DFT results

RaSrBr4 (radium strontium bromide) (R-3m, rhombohedral), Bi(Sr), 1 in 4 / TASK / total spin moment per cell 0.990 μB / maximum local spin moment 0.568 μB
YScO3 (yttrium scandium oxide) (R3, rhombohedral), neutral V(Sc) (site 2 of 2), 30-atom cell / PBEsol / total spin moment per cell 3 μB / maximum local spin moment 0.638 μB
cubic Y2O3, Pb(Y) (site 1 of 2), 1 in 16 / SOGGA / total spin moment per cell 0.998 μB / maximum local spin moment 0.235 μB
wolframite-type MgWO4 (P2/c), P substituting for O (next to 1 W), 1 in 16 / PBEsol+SOC / total spin moment per cell 0.983 μB / maximum local spin moment 0.549 μB / largest magnitude of the atomic orbital moment μ_L 0.072 μB